PBEsol ΔSCF on HSE06 geometries gives an O atom (bonded to 1 C at 1.45 Å and 1 Si at 1.69 Å with an angle of 118°; 4.1 Å from the defect's centre; 0.5 Å into the amorphous SiO2 from the interface at the C face (000-1) of 4H-SiC) at an O vacancy (charge +2; 1.7 Å into the amorphous SiO2 from the interface at the C face (000-1) of 4H-SiC) in a stack of SiO2 on 4H-SiC(0001) and (000-1) (remark: atoms' shifts narrowly missed their lab check; one small model of the interface) an O 1s BE shift vs. the same atom without the defect of 0.87 eV, an initial-state term of ΔEB(O 1s) relative to the same atom in the defect-free model of 0.88 eV and a final-state term of ΔEB(O 1s) relative to the same atom in the defect-free model of -0.01 eV.